Simulation summary

[GGA-PBEsol] InGaAlSb3 in P3m1, (11-20) surface, 6.6 Å film: electron affinity = 4.70 eV